Calculated properties

According to PBE0-D3(BJ)/SMD//B3LYP-D4, the solution-phase reaction Si(OH)₃(CH₂NH₂) + H₂O → CH₃(NH₂) + Si(OH)₄ (solvent: water) (purely implicit solvation in pure water, undissociated molecules at 1 M) (remark: checked against only a few measurements) has a Gibbs free energy of reaction at 25 °C of -113.3 kJ/mol.
At the ωB97M-V/SMD//B3LYP-D4 level, the solution-phase reaction H₂O₂ + SiH(OH)(GeH₃)₂ → H₂O + SiH(OH)(GeH₃)(OGeH₃) (solvent: water) (purely implicit solvation in pure water, undissociated molecules at 1 M) (remark: checked against only a few measurements) shows a Gibbs free energy of reaction at 25 °C of -455.6 kJ/mol and a change in electronic energy on reaction of -470.1 kJ/mol.
At the PBE0-D3(BJ)/SMD//B3LYP-D4 level, the solution-phase reaction HBr + InCl₂(PH₂)(H₂O) → PH₃ + InBrCl₂(H₂O) (solvent: water) (purely implicit solvation in pure water, undissociated molecules at 1 M) (remark: checked against only a few measurements) shows a Gibbs free energy of reaction at 25 °C of -57.8 kJ/mol.
According to ωB97M-V/SMD//B3LYP-D4, the formation of S(O)₂(OH)(OIn(OH)₂(H₂O)) and PH₃ from H₂SO₄ and In(OH)₂(PH₂)(H₂O) in water (purely implicit solvation in pure water, undissociated molecules at 1 M) (remark: checked against only a few measurements) has a Gibbs free energy of reaction at 25 °C of -62.7 kJ/mol and a change in electronic energy on reaction of -78.0 kJ/mol.
At the PBE0-D3(BJ)/SMD//B3LYP-D4 level, the transformation of Si(OH)₃(OB(OH)₂) into Si(OH)₃(OP(O)(OH)₂) by aqueous H₃PO₄ with release of B(OH)₃ (purely implicit solvation in pure water, undissociated molecules at 1 M) (remark: checked against only a few measurements) shows a Gibbs free energy of reaction at 25 °C of -4.5 kJ/mol.
According to ωB97M-V/C-PCM//B3LYP-D4, the solution-phase reaction HF + Si(OSiH₃)₃(NHSiH₃) → SiF(OSiH₃)₃ + SiH₃(NH₂) (solvent: water) (purely implicit solvation in pure water, undissociated molecules at 1 M) (remark: checked against only a few measurements) has a Gibbs free energy of reaction at 25 °C of -69.0 kJ/mol.
According to r2SCAN-D4/SMD//B3LYP-D4, the aqueous reaction HCl + Ge(OH)2(OGeH3)2 → GeH3(OH) + GeCl(OH)2(OGeH3) (undissociated molecules at 1 mol/L in pure water, no explicit solvent) (remark: checked against only a few measurements) has a Gibbs free energy of reaction at 25 °C of -33.2 kJ/mol.
At the ωB97M-V/SMD//B3LYP-D4 level, the solution-phase reaction HF + Si(NH₂)₃(OSiH₃) → SiF(NH₂)₃ + SiH₃(OH) (solvent: water) (purely implicit solvation in pure water, undissociated molecules at 1 M) (remark: checked against only a few measurements; the continuum hydrates HF too weakly) shows a Gibbs free energy of reaction at 25 °C of -39.3 kJ/mol and a change in electronic energy on reaction of -28.2 kJ/mol.